Simulation summary

monoclinic Hf$_4$Ga$_2$S (hafnium gallium sulfide) (space group C2/m) was studied in PET-OMat-S (machine-learned potential), where its formation energy equals -0.7 eV per atom.

tetragonal Fe$_6$GaCd intermetallic (space group P4/mmm) (using the Fe$_6$GaIn cell parameters) was studied in WC, where its magnetic moment per atom equals 1.8 μB/atom.

B2 VRu (space group Pm-3m) was studied in PBEsol, where its electronic density of states near the Fermi level (within about 0.2 eV) equals 1.593 states/eV per atom, its average band velocity magnitude at E$_F$ equals 3.049 10⁵ m/s, its G$_{VRH}$ equals 88.45 GPa, its VRH Young's modulus equals 239.8 GPa, its C$_{11}$ equals 361.6 GPa and its C$_{12}$ equals 234.9 GPa.

trigonal Al$_3$B$_3$N$_4$Sb$_2$ (space group P3m1) was studied in LDA (remark: doubtful: the average over energy may be far from the value at the Fermi level itself, and can even change the other way), where its electronic density of states near the Fermi level (within about 0.4 eV) equals 0.136 states/eV per atom.

Within optB88-vdW, n-decane (C$_{10}$H$_{22}$) is found to have a theoretical band gap of 6.7 eV.

rhombohedral Sb$_2$S$_2$Se (space group R-3m) was studied in r2SCAN+D3(BJ), where its B$_0$ equals 37 GPa.

monoclinic TaTiW$_4$ intermetallic (space group C2/m) was studied in vdW-DF-cx, where its electronic density of states near the Fermi level (within about 0.2 eV) equals 0.662 states/eV per atom.

Within PBEsol0, orthorhombic CdCa$_2$PSb (space group Cmc2$_1$) is found to have a theoretical band gap of 1.9 eV.

tetragonal ZrHf$_2$Al$_4$ intermetallic (space group I4/mmm) was studied in r²SCAN, where its formation energy equals -0.4 eV per atom.

rhombohedral ULu$_6$O$_{12}$ was studied in MACE-MPA-0+D3(BJ) (machine-learned potential), where its V/N equals 13 Å³ per atom.

Within GLLB-SC, tetragonal HfSiO$_4$ (space group I4$_1$/amd) (-1% uniaxial strain parallel to [001]) (remark: doubtful: the result may have an error that comes from the set-up or the analysis) is found to have an electron effective mass m* of 3.76 m₀.

Within PBEsol, ScWMo4 (space group C2/m) (+1% uniaxial strain along [001]) is found to have a theoretical band gap of 0.0 eV.

orthorhombic TiIrSi (titanium iridium silicide) (space group Pnma) (+0.5% uniaxial strain parallel to [001]) was studied in r²SCAN, where its electronic density of states near the Fermi level (within about 0.4 eV) equals 0.612 states/eV per atom, its E$_{strained}$ − E$_{unstrained}$ equals 0.301 meV atom⁻¹ and its axial stress under uniaxial loading (tensile positive) equals 1.509 GPa.

Within MACE-MPA-0+D3(BJ) (machine-learned potential), orthorhombic YSeCl (space group Pmmn) is found to have a lowest optical-branch frequency at the BZ center (negative for an imaginary mode) of 51.73 cm^-1.

Within r2SCAN+rVV10, monoclinic CaOF (space group C2/m) is found to have a formation energy of -3.3 eV per atom.

Within GLLB-SC, tetragonal NaCu$_2$VS$_4$ (sodium copper vanadium sulfide) (space group P-42m) (-1.2% uniaxial strain parallel to [110]) (remark: doubtful) is found to have a harmonic mean of the directional hole effective masses of 0.803 m₀.

cubic Fe$_5$Al$_3$ intermetallic (space group Im-3m) (+2% (001) biaxial strain) was studied in PBEsol+SOC, where its electronic density of states near the Fermi level (within about 0.2 eV) equals 1.036 states/eV per atom, its maximum atom-resolved spin moment equals 2.162 μB and its maximum magnitude of the site-projected orbital moment equals 0.047 μB.

tetragonal NbPd intermetallic (space group P4/mmm) was studied in r2SCAN-L, where its theoretical band gap equals 0.0 eV.

Within r²SCAN, tetragonal Fe$_6$CoGe (iron cobalt germanide) (space group P4/mmm) is found to have a magnetic moment per atom of 2.1 μB/atom.

Within r2SCAN+rVV10, ScGaAlN3 (space group P3m1) (+1.8% shear strain between [0001] and [11-20]) is found to have an E$_{strained}$ − E$_{unstrained}$ of 1.292 meV atom⁻¹ and a shear stress of 2.370 GPa.

trigonal NbSn$_2$Se$_3$Te$_3$ (space group P3m1) was studied in r2SCAN+rVV10, where its theoretical band gap equals 0.0 eV.

tetragonal CoPt$_4$Fe$_3$ intermetallic (space group I4/mmm) was studied in PBEsol+DMFT (remark: not the ground state), where its maximum PM-phase persistent d-shell moment equals 2.655 μB and its maximum short-time (τ = 0) d-shell moment equals 2.861 μB.

Within LDA, MnAl6Ga2 (space group P-62m) is found to have a B$_0$ of 95 GPa.

triclinic C$_{14}$H$_{10}$P$_4$ (space group P-1) was studied in r2SCAN+D4 (remark: doubtful), where its harmonic mean of the directional hole effective masses equals 1.795 m₀.